Simulation summary

DFT-r2SCAN gives La₂CuZn (P4/mmm, tetragonal) an interband contribution to ε_2 at 0.5 eV of 63, an interband contribution to ε_2 at 0.75 eV of 35, an interband contribution to ε_2 at 1 eV of 23, an interband contribution to ε_2 at 1.25 eV of 23, an interband contribution to ε_2 at 1.5 eV of 22 and an interband contribution to ε_2 at 2 eV of 18.
DFT-r2SCAN predicts that BaPaNbO₆ (P3̄1c, trigonal) has an average electron effective mass of 7.90 mₑ.
DFT-r2SCAN gives Rb₂KMnH₆ (Fm3̄m, cubic) an atomic volume of 16 Å³ per atom.
r²SCAN+rVV10 gives KNpS₃ (Pm3̄m, cubic) a Np–S nearest-neighbor distance of 2.58 angstrom and a K–S nearest-neighbor distance of 3.64 angstrom.
DFT-r2SCAN gives La₂PdAuGe₂ (P6̄m2, hexagonal) a zz component of the La electric-field-gradient tensor in its principal axis system of -2.83 ×10²¹ V/m², a quadrupole asymmetry parameter for lanthanum of 0.00, a magnitude of the La quadrupole coupling constant of 14.1 MHz, a position of the highest-frequency peak in the lanthanum NQR spectrum of 3.02 MHz, a zz component of the Pd electric-field-gradient tensor in its principal axis system of 12.3 ×10²¹ V/m² and a quadrupole asymmetry parameter for palladium of 0.00.
DFT-r2SCAN predicts that VInSn₄ (P4/mcc, tetragonal) has a zz component of the V electric-field-gradient tensor in its principal axis system of -3.41 ×10²¹ V/m², a quadrupole asymmetry parameter for vanadium of 0.00, a magnitude of the V quadrupole coupling constant of 4.29 MHz, a position of the highest-frequency peak in the vanadium NQR spectrum of 0.919 MHz, a zz component of the In electric-field-gradient tensor in its principal axis system of -2.95 ×10²¹ V/m² and a quadrupole asymmetry parameter for indium of 0.00.
DFT-r2SCAN gives LuIrGe (Pnma, orthorhombic) a volume-normalized absorption cross section of a small nanosphere in water (400–700 nm) of 12 μm²/μm³ and a volume-normalized absorption cross section of a small nanosphere in water (700–1350 nm) of 5.0 μm²/μm³.
DFT-r2SCAN gives Zr3Cu (Cmcm) a Fermi-level DOS projected onto Zr 4d orbitals (per eV per Zr atom) of 1.15 and a Fermi-level DOS projected onto Cu 3d orbitals (per eV per Cu atom) of 0.12.
DFT-r2SCAN predicts that HfCoZn3 (P21/m) has a hyperbolic bandwidth of 0.00 eV and an average interband ε₂ between 800 and 2500 nm of 46.
DFT-r2SCAN predicts that Mn₃Zn (P4/mmm, tetragonal) has an elastic constant C11 of 119 GPa, an elastic constant C12 of 77.2 GPa, an elastic constant C13 of 65.8 GPa, an elastic constant C33 of 122 GPa, an elastic constant C44 of 93.0 GPa and an elastic constant C66 of 98.2 GPa.
DFT-HSE06 gives CeAuSn (P63/mmc) a calculated band gap of 0.0 eV.
DFT-r2SCAN gives MgAu₂Bi (P4/mmm, tetragonal) (remark: metallic, and in good metals electrons carry most of the heat) a B/G of 4.55, a longitudinal wave velocity of 2.94 km s⁻¹, a transverse sound velocity of 1.21 km s⁻¹, an average sound velocity of 1.37 km s⁻¹, a Debye temp. of 149 K and a minimum lattice thermal conductivity of 0.39 W/m-K.
r²SCAN+rVV10 predicts that Mg₃GeTe₄ (I4̄2m, tetragonal) has an energy above the convex hull of 115 meV atom⁻¹, an E_coh per atom of 3.11 eV/atom, a crystal density of 3.96 g/cm3 and a formation energy per atom including spin-orbit coupling of -0.666 eV/atom.
r²SCAN+rVV10 gives Bi(NO₃)(SeO₃) (C2/c, monoclinic) a N–O nearest-neighbor distance of 1.23 angstrom, a Se–O nearest-neighbor distance of 1.69 angstrom and a Bi–O nearest-neighbor distance of 2.19 angstrom.
DFT-r2SCAN predicts that Y₂BiRuO₈ (Cmmm, orthorhombic) has a conduction-band density-of-states effective mass of 7.5 mₑ, an effective density of states in the conduction band at 300 K of 5.2e+20 cm^-3, an energy offset of the next same-spin conduction band of 0.38 eV, a hole mass of 39 mₑ, a hole DOS mass m_dh of 22 mₑ and a hole effective density of states (Nv) at 300 K of 2.5e+21 cm^-3.
r²SCAN+rVV10 gives La₂MgSb₂ (P4/mbm, tetragonal) a volume-normalized absorption cross section of a small nanosphere in water (400–700 nm) of 13 μm²/μm³ and a volume-normalized absorption cross section of a small nanosphere in water (700–1350 nm) of 3.4 μm²/μm³.